CdBr2 in I-42d was studied in r²SCAN+rVV10, where its mass density equals 4.63 g/cm^3, its formation energy ΔE_cp relative to the most competing phases equals 90 meV atom⁻¹ and its atomization energy per atom equals 2.39 eV per atom. In experiments on CdBr2 (R-3m), the cohesive energy is 2.25 eV per atom (heats of formation). In experiments on CdBr2 (hexagonal), the density is 5.192 g/cm³.
Within r²SCAN+D4, zirconium nitride chloride in P4/nmm, No. 129 is found to have an interlayer sliding barrier of 2.48 meV/Å² and a sliding barrier ΔE_slide (larger value if there are two inequivalent gaps) of 2.48 meV/Å².
Within VASP (PBE) and PyCCE, the NV⁻ defect in diamond containing 0.8% carbon-13 and strained by (0, 0, +1)% is found to have an isotropic part of the ¹³C hyperfine tensor at C1 of 95.6 MHz, a number of nuclear memories per center of 0.237 and a spin dephasing time T_2* of 2.98 µs.
Within DFT (r2SCAN), AlN: AlN with 1 Ge added, and 1 Al and 2 N removed, in charge state −1, structure 6d68fb is found to have an E_rel (start = 0) of -1.08 eV.